wurtzite-type GaN with calcium substituted on 25% and tin on 25% of the cation sites (stress-free, one quasi-random Ga24Ca12Sn12N48 cell) was studied in HSE06 hybrid DFT (remark: this method missed its lab check), where its calculated energy gap (counting any defect levels) equals 1.14 eV.
Within HSE06 on r2SCAN+rVV10 geometries, Hf0.5Zr0.5O2 (polar orthorhombic, Pca2_1) co-doped with La on 6.25% and Si on 3.12% of cation sites, with charge-compensating vacancies on 1.56% of the O sublattice (stress-free, one quasi-random Zr15Hf14La2SiO63 cell) (remark: not checked against measurements) is found to have a calculated energy gap (counting any defect levels) of 5.44 eV.
o-HfO2 (Pca2₁, polar) ((001) film at +1% biaxial strain, lowest unconstrained path found for polarization reversal in 32 formula units) was studied in HSE06 on r2SCAN+rVV10 geometries, where its calculated energy gap (at the transition state) equals 6.16 eV.
Within HSE06 on r2SCAN+rVV10 geometries, TiO2:Al (rutile, 2 Al_Ti + 1 V_O in 16 f.u.) (lowest arrangement found, (100) film at +1% biaxial strain, space group P1) (remark: not checked against measurements; the rutile cell can't hold a distortion that may lower it) is found to have a calculated energy gap of 3.55 eV.
Within HSE06 on r2SCAN+rVV10 geometries, Sr-doped polar orthorhombic HfO2 (Pca2₁) with Sr on 3.12% of cation sites and charge-compensating vacancies on 1.56% of O sites ((111) film at +2% biaxial strain, one quasi-random Hf31SrO63 cell, uniform polarization reversal with the polar and spacer layers swapping roles) (remark: another path to the same state is lower) is found to have a calculated energy gap (at the transition state) of 5.43 eV.
polar orthorhombic (Pca21) ZrO2 with Ce on 6.25% of the cation sites ((001) film at -1% biaxial strain, one quasi-random Zr30Ce2O64 cell, uniform polarization reversal through the tetragonal structure) was studied in HSE06 on r2SCAN+rVV10 geometries, where its calculated energy gap (at the transition state) equals 4.19 eV.
t-HfO2:Ba (P42/nmc) with 3.12% Ba on the cation sublattice and 1.56% charge-compensating V_O on the O sublattice (clamped to the polar phase's (111) plane at 0% biaxial strain, in its own lowest orientation, one quasi-random Hf31BaO63 cell) was studied in HSE06 on r2SCAN+rVV10 geometries (remark: not checked against measurements; the tetragonal cell is distorted, and is tetragonal only on average), where its calculated energy gap (counting any defect levels) equals 5.96 eV.
the rutile phase of TiO2 ((101) film at -0.5% biaxial strain, space group P21/c) was studied in DD-PBE0 on r2SCAN+rVV10 geometries (remark: not checked against measurements), where its calculated energy gap equals 3.01 eV.